First-principles data

Se segregated at the Σ9 (221)[1-10] symmetric tilt grain boundary in fcc Cu (on a Cu site at a distance of 0.5 Å from the grain boundary plane, 1 solute atom per 0.77 nm² of boundary) was studied in r²SCAN (remark: this method missed its lab check), where its E_seg vs. substitutional solute in bulk Cu (E_seg < 0: segregation favored) equals -0.64 eV.
Within PBEsol, In at the coincidence interface between Cu(111) and bcc Ta(110) (interfacial solute density of one atom per 0.78 nm², 14:10 surface cells in coincidence at 10.2°, tantalum layer strained by 3.1% and -2.7%) (remark: not checked against measurements; an idealized interface, with no sites tried inside the Ta) is found to have a min E_seg vs. substitutional solute in bulk Cu (E_seg < 0: segregation favored) of -0.28 eV.
Si segregant at the Ti-terminated Cu(111)/TiN(111) coincidence interface (one solute per 0.66 nm² of interface, lattice-matched at 4:3 surface cells with a 30° twist, mismatch strain of -2.4% and -2.4% taken up by TiN) was studied in RPBE (remark: not checked against measurements; an idealized interface, with no sites tried inside the TiN), where its min E_seg vs. substitutional solute in bulk Cu (E_seg < 0: segregation favored) equals -0.54 eV.
Mn at the Cu/TaN coincidence phase boundary, (111) plane of Cu against the N-terminated (0001) plane of WC-type TaN (one solute per 0.66 nm² of interface, lattice-matched at 4:3 surface cells with a 30° twist, mismatch strain of -0.6% and -0.6% taken up by TaN) was studied in r²SCAN (remark: not checked against measurements; an idealized interface, with no sites tried inside the TaN), where its min E_seg vs. substitutional solute in bulk Cu (E_seg < 0: segregation favored) equals -0.92 eV.
Within r²SCAN, interfacial S in the Cu(111)/SiO2(0001) coincidence interface (crystalline SiO2, α-quartz structure, O-terminated) (substituting on the most compressed Cu site, one solute atom per 0.66 nm², matched at 4:1 surface cells, rotated by 0°, SiO2 strained by 2.8% and 2.8%) (remark: not checked against measurements; an idealized interface, with no sites tried inside the SiO2) is found to have an E_seg vs. substitutional solute in bulk Cu (E_seg < 0: segregation favored) of 0.19 eV.
Zr at the metal/ceramic-type coincidence boundary joining Cu(111) to the Si-terminated (111) face of 3C-SiC (one solute per 0.72 nm² of interface, lattice-matched at 13:9 surface cells with a 13.9° twist, mismatch strain of -1.4% and -1.4% taken up by SiC) was studied in r²SCAN (remark: not checked against measurements; an idealized interface, with no sites tried inside the SiC), where its min E_seg vs. substitutional solute in bulk Cu (E_seg < 0: segregation favored) equals -1.07 eV.
F at the Cu/β-Si3N4 coincidence phase boundary, (111) plane of Cu against (0001) plane of β-Si3N4 (solute on an Cu site, 0.5 Å from the interface, 0.50 nm²/solute, 9:1 matched surface cells, rotated 0°, Si3N4 strained by -0.3%/-0.3%) was studied in r²SCAN (remark: not checked against measurements; an idealized interface, with no sites tried inside the Si3N4; the solute relaxes over 1 Å off that site), where its E_seg vs. substitutional solute in bulk Cu (E_seg < 0: segregation favored) equals -2.51 eV.
Within r²SCAN, Ta solute atom at a CSL interface of Cu(111) and Ru(0001) (substituting on the most compressed Cu site, one solute atom per 0.72 nm², matched at 13:12 surface cells, rotated by 16.1°, Ru strained by -2.7% and -2.7%) (remark: not checked against measurements; an idealized interface, with no sites tried inside the Ru) is found to have an E_seg vs. substitutional solute in bulk Cu (E_seg < 0: segregation favored) of -0.16 eV.
interfacial Ag in the Cu(111)/Al2O3(0001) coincidence interface (alpha polymorph of Al2O3, Al-terminated) (substituting on the most compressed Cu site, one solute atom per 0.72 nm², matched at 13:4 surface cells, rotated by 13.9°, Al2O3 strained by -4.2% and -4.2%) was studied in r²SCAN (remark: not checked against measurements; an idealized interface, with no sites tried inside the Al2O3; the cell's two interfaces act on each other across the thin layer), where its E_seg vs. substitutional solute in bulk Cu (E_seg < 0: segregation favored) equals 0.29 eV.
Within r²SCAN, Sn at the coincidence interface of Cu(111) with N-terminated wurtzite AlN(000-1) (one solute atom per 0.72 nm², matched at 13:9 surface cells, rotated by 13.9°, AlN strained by -2.2% and -2.2%) (remark: not checked against measurements; an idealized interface, with no sites tried inside the AlN) is found to have a min E_seg vs. substitutional solute in bulk Cu (E_seg < 0: segregation favored) of -0.84 eV.
S solute atom at a CSL interface of Cu(111) and Ti(0001) (site: most stable interstitial, area per solute: 0.66 nm², matched surface cells: 4:3, rotation: 30°, Ti strain: -0.6% and -0.6%) was studied in r²SCAN (remark: not checked against measurements; an idealized interface, with no sites tried inside the Ti), where its E_seg vs. substitutional solute in bulk Cu (E_seg < 0: segregation favored) equals -1.07 eV.
S at the coherent Cu(111)–2 ML h-BN interface (most stable interstitial site, solute density one per 0.66 nm², cells matched 1:1 at the surfaces, in-plane twist 0°, BN strains 0.7% and 0.7%) was studied in r2SCAN+rVV10 (remark: not checked against measurements; an idealized interface, with no sites tried inside the BN), where its E_seg vs. substitutional solute in bulk Cu (E_seg < 0: segregation favored) equals -0.49 eV.